DFT results

Compound & Space group & System & Method & Shear modulus G [GPa] & Young's modulus (Y) [GPa] \\
\hline
MoAl$_5$B$_2$C$_2$ & No. 187 & spin polarization neglected & DFT-r2SCAN & 105 & 261 \\